Computed values

Compound	Space group	lab value	Theory	Energy of formation [eV/atom]
Y10Ge3As3	P-62m, hexagonal	-	DFT (r2SCAN)	-1.09
Cs2Rb3InCl6	C2/m, monoclinic	-	r2SCAN+rVV10	-2.05
Ba4Se2BrCl	P2/m, monoclinic	-	r2SCAN+rVV10	-2.23
Ba3SiAs4	Pnma, orthorhombic	-	r2SCAN+rVV10	-1.09
CaMnRhGe2	I-4m2, tetragonal	-	DFT (r2SCAN)	-0.66
K2SrNi(NO2)6	Fm-3	-	r2SCAN+U	-0.99
La2RuPN	P4/nmm, tetragonal	-	DFT (r2SCAN)	-1.23
NiCuSi	P63/mmc	-	DFT (r2SCAN)	-0.27
NiPS	Pbcn, orthorhombic	-	r2SCAN+rVV10	-0.46
C4H3N5O3	P21/c	-	r2SCAN+rVV10	-0.01
LiBaGaSb2	I-4m2, tetragonal	-	r2SCAN+rVV10	-0.80
LaMg3Ir	P21/m, monoclinic	-	DFT (r2SCAN)	-0.37
ScMg3Pd2	Fd-3m, cubic	-	DFT (r2SCAN)	-0.59
LiAg3Mn2O6	C2/m, monoclinic	-	r2SCAN+U	-1.40
CeCu3Mn4O12	Im-3	-	r2SCAN+U	-1.88
GaAl5	P-3m1, trigonal	-	DFT (r2SCAN)	0.03
Fr2PdBr5	P4/mmm, tetragonal	-	r2SCAN+rVV10	-1.24
Sr2MgMoO6 (strontium magnesium molybdenum oxide)	C2/m, monoclinic	-	DFT (r2SCAN)	-2.90
Ra(IO3)2	C2/c, monoclinic	Ra(IO3)2 (phase not stated): formation enthalpy = -245.4 kcal/mol (single crystal, 298 K)	DFT (r2SCAN)	-1.11
Ag2Pd2RhO6	C2/m	-	DFT (r2SCAN)	-0.48
Ca5Si2As6	Pbam, orthorhombic	-	DFT (r2SCAN)	-1.05
K3ZnCl5	I4/mcm	-	r2SCAN+rVV10	-2.04
C6H8AuCl5N4	C2/c, monoclinic	-	r2SCAN+rVV10	-0.25
Dy2NiMnO6	P21/c	-	r2SCAN+U	-2.90